{"compound": "rhombohedral BaTiO3", "space_group": "R3m, #160", "system": "indium replacing titanium (In_Ti), site fraction 1/7", "method": "DFT-HSE06", "computed widest gap near the Fermi level [eV]": 3.724, "computed gap between filled and empty levels [eV]": 0.000, "largest spin moment on one atom [μB]": 0.085, "experiment": "undoped BaTiO3 (perovskite): band gap = 3.4 eV (thermal gap (electron-hole ionisation enthalpy), extrapolated to 0 K)"}
{"compound": "(11-20) AuNiPdSn surface", "space_group": "P3m1, #156", "system": "4.0 Å thick film", "method": "DFT-PBEsol", "work function [eV]": 4.68}
{"compound": "beta-tin-type InSb", "space_group": "I-4m2", "system": "Sn substituting for Sb, under -0.8% of biaxial strain in the (001) plane, 6.25% Sn", "method": "DFT-PBE", "remark": "doubtful: the k-mesh, or the interpolation on it, may be too coarse", "density of states within about 0.4 eV of the Fermi level [states/eV per atom]": 0.426}
{"compound": "Y2Sc4In2CN7", "space_group": "Cm, #8", "system": "close dopant pair", "method": "DFT-PBE", "shortest distance between the two C atoms [Å]": 3.124}
{"compound": "CuFeOSe", "space_group": "P3m1", "method": "DFT-PBE", "remark": "not the ground state", "lowest optical phonon at the zone centre (negative if imaginary) [cm⁻¹]": 64.88}
{"compound": "Zr2SnPtS8", "space_group": "C2/m, #12", "method": "DFT-PBEsol", "remark": "doubtful", "hole mass (harmonic mean over directions) [m_e]": 0.685}
{"compound": "1T-TaS2", "space_group": "P-3m1", "system": "sheet, 1 layer", "method": "optB88-vdW", "density of states within about 0.2 eV of the Fermi level [states/eV per atom]": 0.515}
{"compound": "(11-20) HgZnS2 surface", "space_group": "R3m, #160", "system": "4.0 Å thick film", "method": "DFT-PBEsol", "ionization potential [eV]": 5.89}
{"compound": "Al2B2P3N", "space_group": "Imm2, #44", "method": "PBE+D3(BJ)", "density of states within about 0.4 eV of the Fermi level [states/eV per atom]": 0.079}
{"compound": "(11-20) PbHCl surface", "space_group": "P6_3/mmc, #194", "system": "3.9 Å thick film", "method": "DFT-r2SCAN", "electron affinity [eV]": 3.52}
{"compound": "Na6GeSe", "space_group": "P-6m2, #187", "system": "neutral vacant sodium site (Va_Na) (3-fold site), 24-site supercell, all Δμ = 0 relative to the elemental phases", "method": "DFT-PBE", "formation energy [eV]": -0.40}
{"compound": "Sc2GaAl3N6", "space_group": "C2/m", "method": "DFT-r2SCAN", "computed band gap [eV]": 2.25}
{"compound": "(11-20) NiFe surface", "space_group": "P-6m2, #187", "system": "8.6 Å thick film", "method": "DFT-PBEsol", "surface energy [J/m2]": 2.61}
{"compound": "InAl2Sb3", "space_group": "P1, #1", "system": "magnesium replacing aluminum (Mg_Al) (site 2 of 4), site fraction 1/8", "method": "DFT-r2SCAN", "lattice constant a [Å]": 4.473, "lattice constant b [Å]": 7.686, "lattice constant c [Å]": 11.88, "mean distance from the doped site to its 4 nearest neighbours [Å]": 2.776, "change in volume per atom [%]": 0.973}
{"compound": "rhombohedral graphite (C)", "system": "neutral single vacancy (Va_C), periodic cell with 32 atoms", "method": "rev-vdW-DF2", "mean outward shift of the defect site's first shell of neighbours [Å]": 0.028, "largest shift of a host atom [Å]": 0.029}
{"compound": "BaSrZrTiO6", "space_group": "F-43m", "method": "SevenNet-0 (machine-learned potential)", "formation energy [eV/atom]": -3.20}
{"compound": "Sb2SeTe2", "space_group": "R3m, #160", "method": "PBE+D3(BJ)", "formation energy [eV/atom]": -0.16}
{"compound": "(001) B19 WIr surface", "system": "14.6 Å thick film", "method": "optB86b-vdW", "density of states within about 0.2 eV of the Fermi level [states/eV per atom]": 0.806}
{"compound": "NiAl", "system": "(110) film, about 8 Å thick, with Cu for the outermost Al", "method": "DFT-PBEsol", "computed band gap [eV]": 0.00}
{"compound": "ScIn2Ga3Al6P12", "space_group": "P1, #1", "method": "GFN1-xTB (tight binding)", "volume [Å³/atom]": 22.2}
{"compound": "TiPtSi2", "system": "(010) surface slab, approximately 9 Å thick, indexed in the unit cell of the ordered structure", "method": "DFT-PBE", "work function [eV]": 4.75}
{"compound": "In", "system": "(0001) surface slab, slab thickness of about 14 Å", "method": "DFT-PBEsol", "density of states within about 0.2 eV of the Fermi level [states/eV per atom]": 0.498}
{"compound": "rutile GeO2", "space_group": "P4_2/mnm, #136", "system": "neutral vacant oxygen site (Va_O), 24-atom cell, O-rich growth conditions", "method": "PBE+D3", "formation energy [eV]": 4.33}
{"compound": "In2GaAlO6", "space_group": "Cm", "system": "Si substituting for In (4-fold site), 1 in 6", "method": "MACE-MPA-0+D3(BJ) (machine-learned potential)", "substitution energy [eV]": -4.22}